Relaxed structures from a DFT study of these cases, among others:
- the reaction Hf(NMe2)* + F* + HNMe2(g) → Hf(NMe2)2* + HF(g) at a top Hf atom (originally bonded to 6 F) on HfF4(-111)
- the reaction Hf(NMe2)2* + 2 F* → Hf vacancy + HfF2(NMe2)2(g) at a top Hf atom (originally bonded to 6 F) on HfF4(-111)
- the reaction Hf* + 4 F* → Hf vacancy + HfF4(g) at a top Hf atom (originally bonded to 6 F) on HfF4(-111)
- the reaction Hf* + 4 F* + 2 HNMe2(g) → Hf vacancy + HfF2(NMe2)2(g) + 2 HF(g) at a top Hf atom (originally bonded to 6 F) on HfF4(-111)
- the etch reaction HfF4(s) + 2 HNMe2(g) → HfF2(NMe2)2(g) + 2 HF(g) of bulk HfF4 (C2/c)
- the reaction Hf(NMe2)* + F* + Ga(NMe2)3(g) → Hf(NMe2)2* + GaF(NMe2)2(g) at a top Hf atom (originally bonded to 6 F) on HfF4(-111)
- the reaction Hf* + 4 F* + 2 Ga(NMe2)3(g) → Hf vacancy + HfF2(NMe2)2(g) + 2 GaF(NMe2)2(g) at a top Hf atom (originally bonded to 6 F) on HfF4(-111)
- a top Hf atom (originally bonded to 6 F) carrying 1 NMe2 (the surface has 1 F fewer) on HfF4(-111)

They can include metastable forms and reference structures, such as a clean host or a free molecule. Learned potentials proposed many of the starting structures, and made any amorphous part.

A slab (C4F154H12Hf39N2), relaxed in r2SCAN+rVV10 with the first 69 atoms held:
211
Lattice="12.5099 0 0 -5.5877 14.193 0 0 0 35" pbc="T T F"
F 2.806 2.562 6
F 9.289 7.303 6.003
F 3.25 12.025 6.001
F 7.399 2.317 6.46
F 1.357 7.042 6.458
F 7.832 11.774 6.458
F 9.179 4.508 6.99
F 3.135 9.234 7.002
F -2.896 13.965 7
Hf 2.873 1.562 7.592
Hf 9.352 6.297 7.591
Hf 3.318 11.026 7.593
F 4.962 1.694 7.654
F -1.068 6.424 7.657
F 5.406 11.157 7.656
F 10.967 2.08 7.878
F 4.935 6.812 7.878
F -1.099 11.543 7.879
F 0.926 1.595 8.066
F 7.404 6.326 8.066
F 1.37 11.058 8.068
Hf 6.797 2.468 8.224
Hf 0.766 7.2 8.225
Hf 7.242 11.93 8.226
F 5.95 4.295 8.403
F -0.084 9.026 8.404
F 6.392 13.757 8.407
F 2.838 3.26 8.813
F 9.318 7.992 8.816
F 3.283 12.723 8.813
F 7.476 0.687 8.967
F 1.449 5.42 8.967
F 7.925 10.15 8.967
F 8.323 3.148 9.326
F 2.291 7.88 9.329
F -3.742 12.61 9.329
F 3.163 0.768 9.55
Hf 11.789 1.54 9.489
F 9.638 5.498 9.549
Hf 5.758 6.271 9.489
Hf -0.275 11.001 9.49
F 3.607 10.232 9.551
F 9.937 0.584 9.859
F 3.909 5.311 9.859
F -2.126 10.045 9.86
F 5.786 2.323 10.029
F 0.604 3.093 10.028
F -0.245 7.053 10.029
F 7.082 7.824 10.027
F 6.231 11.78 10.029
F 1.05 12.554 10.03
F 10.603 3.17 10.136
F 4.571 7.9 10.135
F -1.461 12.632 10.136
F 0.861 0.434 10.394
F 7.336 5.162 10.395
F 1.303 9.893 10.395
Hf 2.266 4.192 10.596
Hf 8.743 8.924 10.597
Hf 2.71 13.655 10.597
F 3.833 2.986 11.087
Hf 9.09 4.203 11.057
F -2.197 7.72 11.088
Hf 3.058 8.934 11.057
F 4.281 12.452 11.087
Hf -2.975 13.665 11.057
F 6.87 0.623 11.476
F 0.838 5.354 11.476
F 7.316 10.086 11.477
F 11.543 1.484 11.618
F 5.514 6.221 11.617
F -0.525 10.947 11.619
F 4.4 0.501 11.702
F -1.632 5.231 11.697
F 4.845 9.963 11.7
F 7.499 3.021 11.784
F 1.464 7.755 11.785
F -4.569 12.49 11.782
Hf 5.533 2.191 12.04
Hf -0.5 6.922 12.04
Hf 5.977 11.654 12.042
F 9.228 0.4 12.242
F 3.198 5.13 12.237
F -2.838 9.861 12.242
F 1.703 3.049 12.299
F 8.181 7.776 12.296
F 2.15 12.507 12.292
F 9.873 3.01 12.584
F 8.555 5.345 12.649
F 3.836 7.74 12.58
F 2.523 10.082 12.646
F -2.197 12.471 12.585
F 2.079 0.619 12.65
F 5.467 4.085 12.847
F -0.569 8.814 12.855
F 5.907 13.548 12.859
F 3.924 2.25 13.426
Hf 4.603 5.992 13.45
F -2.108 6.971 13.42
F 4.369 11.707 13.427
Hf 10.634 1.26 13.456
Hf -1.434 10.72 13.457
F 0.118 1.55 13.844
F 6.3 1.588 13.823
F 0.269 6.32 13.822
F 6.597 6.274 13.845
F 0.561 11.011 13.844
F 6.758 11.055 13.811
Hf 2.056 2.114 14.173
Hf 8.533 6.842 14.173
Hf 2.498 11.577 14.173
F 8.716 1.54 14.318
F 2.685 6.263 14.312
F -3.34 10.994 14.329
F 1.407 4.044 14.52
F 7.897 8.771 14.519
F 1.844 13.507 14.501
F 10.745 2.782 14.938
F 4.709 7.505 14.925
F -1.317 12.245 14.938
F 2.693 0.238 14.991
F 9.172 4.965 14.989
F 3.107 9.699 14.988
F 10.741 0.122 15.179
F 4.719 4.837 15.164
F -1.308 9.573 15.174
Hf 7.22 1.14 15.643
Hf 1.187 5.88 15.64
Hf 7.649 10.6 15.649
F 3.465 2.508 15.742
F -2.569 7.243 15.728
F 5.762 9.635 15.713
F 3.907 11.961 15.743
F 5.337 0.172 15.785
F -0.703 4.91 15.779
F 1.031 2.093 16.007
F 7.51 6.823 16.009
F 1.469 11.566 16.011
F 6.02 2.725 16.115
F -0.025 7.454 16.118
F 6.465 12.201 16.093
F 3.086 14.179 16.448
F 8.623 2.573 16.547
Hf 10.107 3.961 16.514
F 2.673 4.754 16.451
F 2.567 7.322 16.533
Hf 4.074 8.699 16.499
F -3.354 9.49 16.463
F -3.453 12.054 16.546
Hf -1.96 13.419 16.509
Hf 4.384 3.827 17.116
Hf -1.662 8.543 17.124
Hf 4.824 13.273 17.131
F 6.107 4.939 17.342
F 12.147 0.204 17.362
F 11.4 2.611 17.438
F 5.333 7.328 17.422
F 0.064 9.666 17.359
F -0.682 12.061 17.441
F 2.101 0.247 17.464
F 8.581 4.959 17.456
F 2.522 9.689 17.472
F 0.852 5.611 17.64
F 7.295 10.329 17.613
F 6.883 0.902 17.653
F 4.365 0.176 18.137
Hf 0.783 1.812 18.055
F 2.601 2.716 18.083
F -1.658 4.914 18.146
Hf 7.262 6.546 18.058
F 9.115 7.416 18.072
F 4.817 9.686 18.057
Hf 1.227 11.261 18.054
F 3.04 12.17 18.094
F 9.957 0.275 18.54
F 5.176 2.583 18.636
F 3.945 4.966 18.574
F -0.831 7.315 18.638
F -2.087 9.671 18.601
F 5.617 12.077 18.622
H -4.224 12.522 19.035
F 0.419 3.59 19.224
F 6.908 8.273 19.164
F 0.852 13.048 19.213
Hf 5.884 0.825 19.471
Hf -0.131 5.561 19.472
Hf 6.328 10.283 19.523
F 0.746 0.963 19.732
F 7.229 5.639 19.702
F 1.177 10.417 19.738
H -2.794 11.757 19.768
H 4.248 8.077 20.001
C -3.804 12.14 19.968
F 7.347 1.52 20.425
F 1.357 6.295 20.363
N 7.857 11.092 20.515
H -3.728 12.985 20.661
F 4.624 0.568 20.853
F -1.351 5.36 20.894
C 4.08 8.687 20.891
H 3.047 9.051 20.866
N 5.033 9.787 20.966
H -3.146 10.225 21.705
H 4.185 8.025 21.759
C -4.165 10.619 21.802
H 7.709 9.82 22.188
C 4.887 10.526 22.213
H 3.876 10.941 22.303
H 5.596 11.354 22.26
H -4.146 11.431 22.539
H 5.059 9.873 23.078

A slab (C4F154H12Hf39N2), relaxed in r2SCAN+rVV10 with the first 69 atoms held:
211
Lattice="12.5099 0 0 -5.5877 14.193 0 0 0 35" pbc="T T F"
F 2.806 2.562 6
F 9.289 7.303 6.003
F 3.25 12.025 6.001
F 7.399 2.317 6.46
F 1.357 7.042 6.458
F 7.832 11.774 6.458
F 9.179 4.508 6.99
F 3.135 9.234 7.002
F -2.896 13.965 7
Hf 2.873 1.562 7.592
Hf 9.352 6.297 7.591
Hf 3.318 11.026 7.593
F 4.962 1.694 7.654
F -1.068 6.424 7.657
F 5.406 11.157 7.656
F 10.967 2.08 7.878
F 4.935 6.812 7.878
F -1.099 11.543 7.879
F 0.926 1.595 8.066
F 7.404 6.326 8.066
F 1.37 11.058 8.068
Hf 6.797 2.468 8.224
Hf 0.766 7.2 8.225
Hf 7.242 11.93 8.226
F 5.95 4.295 8.403
F -0.084 9.026 8.404
F 6.392 13.757 8.407
F 2.838 3.26 8.813
F 9.318 7.992 8.816
F 3.283 12.723 8.813
F 7.476 0.687 8.967
F 1.449 5.42 8.967
F 7.925 10.15 8.967
F 8.323 3.148 9.326
F 2.291 7.88 9.329
F -3.742 12.61 9.329
F 3.163 0.768 9.55
Hf 11.789 1.54 9.489
F 9.638 5.498 9.549
Hf 5.758 6.271 9.489
Hf -0.275 11.001 9.49
F 3.607 10.232 9.551
F 9.937 0.584 9.859
F 3.909 5.311 9.859
F -2.126 10.045 9.86
F 5.786 2.323 10.029
F 0.604 3.093 10.028
F -0.245 7.053 10.029
F 7.082 7.824 10.027
F 6.231 11.78 10.029
F 1.05 12.554 10.03
F 10.603 3.17 10.136
F 4.571 7.9 10.135
F -1.461 12.632 10.136
F 0.861 0.434 10.394
F 7.336 5.162 10.395
F 1.303 9.893 10.395
Hf 2.266 4.192 10.596
Hf 8.743 8.924 10.597
Hf 2.71 13.655 10.597
F 3.833 2.986 11.087
Hf 9.09 4.203 11.057
F -2.197 7.72 11.088
Hf 3.058 8.934 11.057
F 4.281 12.452 11.087
Hf -2.975 13.665 11.057
F 6.87 0.623 11.476
F 0.838 5.354 11.476
F 7.316 10.086 11.477
F 11.543 1.485 11.618
F 5.513 6.221 11.617
F -0.524 10.951 11.617
F 4.4 0.502 11.702
F -1.634 5.233 11.699
F 4.845 9.964 11.701
F 7.501 3.021 11.784
F 1.467 7.753 11.784
F -4.567 12.49 11.781
Hf 5.534 2.191 12.041
Hf -0.5 6.923 12.039
Hf 5.977 11.654 12.041
F 9.228 0.401 12.243
F 3.198 5.13 12.237
F -2.837 9.863 12.239
F 1.701 3.049 12.299
F 8.181 7.784 12.306
F 2.151 12.51 12.294
F 2.079 0.62 12.65
F 9.873 3.011 12.585
F 8.554 5.348 12.648
F 3.838 7.742 12.581
F 2.522 10.084 12.644
F -2.195 12.475 12.588
F 5.468 4.085 12.846
F -0.565 8.816 12.842
F 5.909 13.547 12.856
F 3.924 2.253 13.427
Hf 4.603 5.992 13.449
F -2.108 6.977 13.424
F 4.37 11.706 13.429
Hf 10.634 1.259 13.456
Hf -1.433 10.721 13.454
F 0.118 1.549 13.844
F 6.299 1.586 13.824
F 0.268 6.324 13.823
F 6.595 6.28 13.842
F 0.561 11.022 13.841
F 6.761 11.056 13.809
Hf 2.055 2.115 14.172
Hf 8.533 6.84 14.175
Hf 2.499 11.577 14.174
F 8.716 1.542 14.321
F 2.684 6.264 14.31
F -3.339 10.991 14.325
F 1.406 4.047 14.519
F 7.888 8.769 14.544
F 1.853 13.511 14.506
F 10.746 2.78 14.941
F 4.705 7.504 14.928
F -1.323 12.241 14.945
F 2.694 0.24 14.99
F 9.179 4.966 14.986
F 3.089 9.697 14.988
F 10.741 0.116 15.175
F 4.719 4.836 15.16
F -1.292 9.563 15.155
Hf 7.221 1.138 15.645
Hf 1.187 5.881 15.639
Hf 7.648 10.599 15.646
F 3.463 2.508 15.742
F -2.575 7.25 15.732
F 5.728 9.658 15.696
F 3.904 11.958 15.747
F 5.338 0.166 15.787
F -0.702 4.909 15.78
F 1.027 2.1 16.007
F 7.507 6.808 16.009
F 1.465 11.574 16.012
F 6.017 2.721 16.115
F -0.028 7.451 16.122
F 6.467 12.198 16.096
F 2.675 4.756 16.447
F 8.62 2.576 16.549
Hf 10.107 3.96 16.514
F 2.565 7.325 16.53
Hf 4.072 8.704 16.495
F -3.317 9.527 16.457
F -3.47 12.064 16.547
Hf -1.964 13.418 16.511
F 3.094 14.186 16.457
Hf 4.382 3.826 17.115
Hf -1.657 8.548 17.122
Hf 4.829 13.267 17.135
F 6.106 4.935 17.34
F 0.064 9.671 17.346
F 12.147 0.204 17.362
F 11.395 2.607 17.442
F 5.339 7.335 17.417
F -0.687 12.059 17.446
F 2.101 0.258 17.459
F 8.585 4.962 17.452
F 2.52 9.694 17.469
F 0.853 5.609 17.64
F 7.271 10.249 17.582
F 6.882 0.901 17.656
F 4.363 0.178 18.136
Hf 0.781 1.817 18.054
F 2.6 2.724 18.083
F -1.659 4.911 18.148
Hf 7.258 6.54 18.059
F 9.095 7.433 18.068
F 4.805 9.674 18.082
Hf 1.226 11.265 18.054
F 3.042 12.168 18.099
F 9.969 0.252 18.56
F 5.174 2.585 18.638
F 3.945 4.974 18.568
F -0.84 7.31 18.638
F -2.075 9.66 18.616
F 5.634 12.05 18.606
H -4.282 12.712 19.109
F 0.419 3.591 19.224
F 6.888 8.242 19.209
F 0.85 13.05 19.214
Hf 5.882 0.828 19.472
Hf -0.132 5.561 19.472
Hf 6.325 10.254 19.523
H -2.799 11.839 19.578
F 0.749 0.97 19.732
F 7.247 5.615 19.694
F 1.166 10.407 19.73
C -3.781 12.192 19.926
H 4.025 8.34 20.028
F 7.341 1.528 20.427
F 1.356 6.3 20.361
N 7.921 11.08 20.38
H -3.617 12.921 20.728
F 4.617 0.576 20.852
F -1.349 5.353 20.896
C 4.034 8.853 20.992
N 5.086 9.861 21.049
H 3.045 9.296 21.145
H -2.989 9.992 21.218
C -3.981 10.368 21.496
H 4.188 8.09 21.765
H 7.916 9.511 21.795
C 5.129 10.486 22.362
H -3.874 11.021 22.371
H 5.92 11.235 22.411
H 4.177 10.982 22.584
H 5.307 9.741 23.148

A slab (C4F154H12Hf39N2), relaxed in r2SCAN+rVV10 with the first 69 atoms held:
211
Lattice="12.5099 0 0 -5.5877 14.193 0 0 0 35" pbc="T T F"
F 2.806 2.562 6
F 9.289 7.303 6.003
F 3.25 12.025 6.001
F 7.399 2.317 6.46
F 1.357 7.042 6.458
F 7.832 11.774 6.458
F 9.179 4.508 6.99
F 3.135 9.234 7.002
F -2.896 13.965 7
Hf 2.873 1.562 7.592
Hf 9.352 6.297 7.591
Hf 3.318 11.026 7.593
F 4.962 1.694 7.654
F -1.068 6.424 7.657
F 5.406 11.157 7.656
F 10.967 2.08 7.878
F 4.935 6.812 7.878
F -1.099 11.543 7.879
F 0.926 1.595 8.066
F 7.404 6.326 8.066
F 1.37 11.058 8.068
Hf 6.797 2.468 8.224
Hf 0.766 7.2 8.225
Hf 7.242 11.93 8.226
F 5.95 4.295 8.403
F -0.084 9.026 8.404
F 6.392 13.757 8.407
F 2.838 3.26 8.813
F 9.318 7.992 8.816
F 3.283 12.723 8.813
F 7.476 0.687 8.967
F 1.449 5.42 8.967
F 7.925 10.15 8.967
F 8.323 3.148 9.326
F 2.291 7.88 9.329
F -3.742 12.61 9.329
F 3.163 0.768 9.55
Hf 11.789 1.54 9.489
F 9.638 5.498 9.549
Hf 5.758 6.271 9.489
Hf -0.275 11.001 9.49
F 3.607 10.232 9.551
F 9.937 0.584 9.859
F 3.909 5.311 9.859
F -2.126 10.045 9.86
F 5.786 2.323 10.029
F 0.604 3.093 10.028
F -0.245 7.053 10.029
F 7.082 7.824 10.027
F 6.231 11.78 10.029
F 1.05 12.554 10.03
F 10.603 3.17 10.136
F 4.571 7.9 10.135
F -1.461 12.632 10.136
F 0.861 0.434 10.394
F 7.336 5.162 10.395
F 1.303 9.893 10.395
Hf 2.266 4.192 10.596
Hf 8.743 8.924 10.597
Hf 2.71 13.655 10.597
F 3.833 2.986 11.087
Hf 9.09 4.203 11.057
F -2.197 7.72 11.088
Hf 3.058 8.934 11.057
F 4.281 12.452 11.087
Hf -2.975 13.665 11.057
F 6.87 0.623 11.476
F 0.838 5.354 11.476
F 7.316 10.086 11.477
F 11.543 1.485 11.618
F 5.514 6.222 11.617
F -0.525 10.947 11.619
F 4.4 0.501 11.702
F -1.632 5.231 11.697
F 4.845 9.963 11.701
F 7.5 3.021 11.784
F 1.463 7.756 11.785
F -4.568 12.49 11.782
Hf 5.533 2.191 12.04
Hf -0.5 6.922 12.04
Hf 5.978 11.654 12.042
F 9.228 0.401 12.242
F 3.198 5.13 12.236
F -2.838 9.861 12.242
F 1.703 3.05 12.3
F 8.181 7.774 12.294
F 2.15 12.508 12.293
F 9.873 3.011 12.584
F 8.556 5.345 12.648
F 3.835 7.739 12.58
F 2.523 10.083 12.645
F -2.197 12.471 12.585
F 2.079 0.619 12.65
F 5.468 4.085 12.845
F -0.57 8.814 12.856
F 5.908 13.548 12.857
F 3.925 2.251 13.426
Hf 4.604 5.991 13.45
F -2.108 6.971 13.421
F 4.369 11.707 13.427
Hf 10.634 1.262 13.455
Hf -1.434 10.72 13.457
F 0.117 1.551 13.845
F 6.3 1.588 13.823
F 0.27 6.32 13.822
F 6.597 6.272 13.845
F 0.561 11.011 13.844
F 6.76 11.058 13.812
Hf 2.056 2.115 14.174
Hf 8.533 6.841 14.172
Hf 2.498 11.578 14.172
F 8.716 1.542 14.318
F 2.685 6.261 14.312
F -3.34 10.994 14.33
F 1.405 4.043 14.523
F 7.906 8.772 14.514
F 1.845 13.508 14.502
F 10.744 2.783 14.939
F 4.71 7.503 14.923
F -1.316 12.246 14.937
F 2.694 0.239 14.991
F 9.168 4.964 14.99
F 3.112 9.702 14.986
F 10.739 0.12 15.175
F 4.719 4.836 15.163
F -1.31 9.573 15.175
Hf 7.22 1.142 15.643
Hf 1.187 5.88 15.641
Hf 7.65 10.598 15.65
F 3.465 2.509 15.742
F -2.569 7.239 15.731
F 5.776 9.624 15.709
F 3.905 11.965 15.741
F 5.338 0.173 15.784
F -0.707 4.913 15.78
F 1.033 2.09 16.009
F 7.507 6.831 16.01
F 1.469 11.565 16.011
F 6.02 2.726 16.116
F -0.025 7.454 16.118
F 6.462 12.196 16.096
F 3.086 14.183 16.448
F 8.622 2.575 16.549
Hf 10.105 3.963 16.516
F 2.675 4.755 16.452
F 2.565 7.322 16.531
Hf 4.074 8.698 16.496
F -3.357 9.486 16.464
F -3.452 12.054 16.544
Hf -1.959 13.419 16.508
Hf 4.385 3.827 17.118
Hf -1.662 8.541 17.124
Hf 4.823 13.276 17.128
F 6.106 4.942 17.343
F 12.145 0.206 17.353
F 11.402 2.613 17.437
F 5.328 7.326 17.425
F 0.063 9.665 17.362
F -0.684 12.059 17.441
F 2.1 0.24 17.467
F 8.58 4.964 17.455
F 2.521 9.687 17.471
F 0.849 5.605 17.639
F 7.304 10.34 17.625
F 6.883 0.903 17.655
F 4.824 9.699 18.03
F 4.366 0.177 18.134
Hf 0.782 1.809 18.056
F 2.602 2.712 18.085
Hf 7.258 6.554 18.059
F 9.113 7.419 18.075
Hf 1.228 11.259 18.053
F 3.039 12.171 18.093
F -1.661 4.91 18.151
F 9.958 0.278 18.539
F 5.181 2.583 18.639
F 3.944 4.963 18.579
F -0.83 7.312 18.637
F -2.088 9.667 18.601
F 5.616 12.091 18.625
H -4.057 12.304 18.997
F 0.418 3.585 19.228
F 6.902 8.285 19.162
F 0.849 13.045 19.212
Hf 5.885 0.823 19.472
Hf -0.13 5.559 19.473
Hf 6.325 10.303 19.522
F 0.737 0.949 19.729
F 7.221 5.645 19.702
F 1.193 10.418 19.74
H -2.758 11.644 20.011
C -3.772 12.062 20.024
H 4.38 7.929 20.107
F 7.351 1.49 20.44
F 1.364 6.289 20.359
N 7.792 11.116 20.605
H -3.761 13 20.59
H 3.039 8.928 20.7
F 4.616 0.569 20.848
F -1.348 5.372 20.898
C 4.081 8.641 20.88
N 4.958 9.8 20.889
H 4.122 8.113 21.84
H 3.566 11.085 21.825
C 4.602 10.744 21.942
H 5.249 11.624 21.914
C 8.091 10.863 22.005
H -3.41 10.447 22.114
H 7.383 10.149 22.428
H -4.463 11.79 22.591
H 4.699 10.284 22.934

A slab (C4F154H12Hf39N2), relaxed in r2SCAN+rVV10 with the first 69 atoms held:
211
Lattice="12.5099 0 0 -5.5877 14.193 0 0 0 35" pbc="T T F"
F 2.806 2.562 6
F 9.289 7.303 6.003
F 3.25 12.025 6.001
F 7.399 2.317 6.46
F 1.357 7.042 6.458
F 7.832 11.774 6.458
F 9.179 4.508 6.99
F 3.135 9.234 7.002
F -2.896 13.965 7
Hf 2.873 1.562 7.592
Hf 9.352 6.297 7.591
Hf 3.318 11.026 7.593
F 4.962 1.694 7.654
F -1.068 6.424 7.657
F 5.406 11.157 7.656
F 10.967 2.08 7.878
F 4.935 6.812 7.878
F -1.099 11.543 7.879
F 0.926 1.595 8.066
F 7.404 6.326 8.066
F 1.37 11.058 8.068
Hf 6.797 2.468 8.224
Hf 0.766 7.2 8.225
Hf 7.242 11.93 8.226
F 5.95 4.295 8.403
F -0.084 9.026 8.404
F 6.392 13.757 8.407
F 2.838 3.26 8.813
F 9.318 7.992 8.816
F 3.283 12.723 8.813
F 7.476 0.687 8.967
F 1.449 5.42 8.967
F 7.925 10.15 8.967
F 8.323 3.148 9.326
F 2.291 7.88 9.329
F -3.742 12.61 9.329
F 3.163 0.768 9.55
Hf 11.789 1.54 9.489
F 9.638 5.498 9.549
Hf 5.758 6.271 9.489
Hf -0.275 11.001 9.49
F 3.607 10.232 9.551
F 9.937 0.584 9.859
F 3.909 5.311 9.859
F -2.126 10.045 9.86
F 5.786 2.323 10.029
F 0.604 3.093 10.028
F -0.245 7.053 10.029
F 7.082 7.824 10.027
F 6.231 11.78 10.029
F 1.05 12.554 10.03
F 10.603 3.17 10.136
F 4.571 7.9 10.135
F -1.461 12.632 10.136
F 0.861 0.434 10.394
F 7.336 5.162 10.395
F 1.303 9.893 10.395
Hf 2.266 4.192 10.596
Hf 8.743 8.924 10.597
Hf 2.71 13.655 10.597
F 3.833 2.986 11.087
Hf 9.09 4.203 11.057
F -2.197 7.72 11.088
Hf 3.058 8.934 11.057
F 4.281 12.452 11.087
Hf -2.975 13.665 11.057
F 6.87 0.623 11.476
F 0.838 5.354 11.476
F 7.316 10.086 11.477
F 11.561 1.526 11.608
F 5.508 6.224 11.614
F -0.544 10.927 11.613
F 4.405 0.501 11.705
F -1.623 5.228 11.683
F 4.829 9.968 11.709
F 7.511 3.012 11.787
F 1.46 7.765 11.786
F -4.552 12.476 11.78
Hf 5.539 2.187 12.049
Hf -0.498 6.923 12.041
Hf 5.988 11.647 12.052
F 9.231 0.433 12.215
F 3.202 5.136 12.243
F -2.846 9.861 12.24
F 1.703 3.06 12.31
F 8.178 7.795 12.299
F 2.142 12.564 12.37
F 2.086 0.633 12.64
F 9.881 3.037 12.604
F 8.554 5.355 12.634
F 3.834 7.751 12.582
F 2.496 10.081 12.643
F -2.201 12.469 12.588
F 5.479 4.081 12.839
F 5.927 13.562 12.767
F -0.582 8.813 12.892
Hf 10.645 1.277 13.419
F 3.938 2.246 13.441
F -2.1 6.944 13.399
F 4.36 11.724 13.429
Hf 4.611 6.007 13.458
Hf -1.46 10.719 13.47
F 0.124 1.544 13.84
F 6.337 1.547 13.828
F 0.297 6.341 13.82
F 6.601 6.288 13.823
F 6.746 11.036 13.828
F 0.533 11.062 13.812
Hf 2.057 2.129 14.176
Hf 8.537 6.865 14.157
Hf 2.486 11.51 14.171
F 8.742 1.52 14.321
F 2.706 6.288 14.326
F -3.354 10.952 14.346
F 1.448 4.063 14.539
F 7.872 8.774 14.555
F 2.032 13.491 14.758
F 4.732 7.522 14.939
F -1.34 12.268 14.926
F 10.721 0.014 15.02
F 2.666 0.259 14.984
F 10.75 2.737 14.973
F 9.205 5 14.974
F 3.148 9.668 14.987
F 4.744 4.831 15.149
F -1.345 9.613 15.223
Hf 1.205 5.905 15.648
Hf 7.265 1.166 15.672
F -0.678 4.904 15.729
F -2.577 7.319 15.665
Hf 7.651 10.594 15.721
F 3.919 11.874 15.734
F 5.307 0.196 15.758
F 3.437 2.523 15.755
F 5.77 9.67 15.799
F 0.98 2.113 16.009
F 7.527 6.77 15.98
F 1.459 11.448 15.977
F 6.488 12.317 15.965
F 6.002 2.683 16.103
F -0.049 7.442 16.127
F 8.533 2.701 16.472
Hf 10.129 4.006 16.496
F 2.725 4.813 16.466
F 2.536 7.373 16.547
F -3.442 12.07 16.49
Hf -1.972 13.447 16.497
Hf 4.114 8.68 16.577
F -3.441 9.453 16.583
F 9.014 0.355 16.726
Hf 4.864 13.166 16.931
Hf 4.405 3.837 17.116
Hf -1.663 8.528 17.159
F 6.137 4.895 17.333
F 1.993 0.239 17.425
F 11.858 0.351 17.443
F 5.287 7.221 17.413
F 0.086 9.664 17.368
F -0.663 12.095 17.402
F 11.356 2.686 17.491
F 8.606 4.921 17.496
F 2.605 9.776 17.495
F 6.858 0.702 17.6
F 0.869 5.592 17.634
F 7.239 10.659 17.673
Hf 7.314 6.537 18.024
F 9.296 7.278 18.04
F 2.939 12.384 17.96
Hf 0.767 1.85 18.062
F 2.588 2.706 18.09
F -1.609 5.026 18.071
Hf 1.22 11.27 18.057
F 4.286 0.175 18.17
F 4.883 9.574 18.17
F 5.466 12.297 18.51
F 5.209 2.528 18.579
F 3.977 4.897 18.624
F 7.156 8.398 18.645
F -2.063 9.672 18.619
F -0.713 7.382 18.682
H -3.507 11.801 18.796
F 0.418 3.605 19.223
F 0.769 13.001 19.284
Hf 5.854 0.783 19.468
Hf -0.11 5.594 19.48
F 0.67 0.968 19.714
F 7.168 5.734 19.716
F 1.203 10.406 19.715
Hf 6.329 10.226 19.765
C -3.557 12.052 19.854
H -3.619 13.143 19.966
F 7.44 1.47 20.214
H -2.613 11.724 20.315
F 1.39 6.229 20.412
F 4.72 10.912 20.537
N 7.824 11.394 20.474
F -1.388 5.349 20.839
F 4.693 0.68 20.94
H 8.493 8.612 21
N 6.413 8.864 21.245
H 7.65 7.188 21.639
C 7.68 8.283 21.654
H 4.393 8.902 21.814
C 7.777 11.732 21.893
H -4.833 12.817 22.033
H 5.206 7.346 22.082
C 5.332 8.437 22.112
H 6.931 11.248 22.384
H -3.813 11.413 22.403
H 7.937 8.593 22.678
H 5.532 8.713 23.158
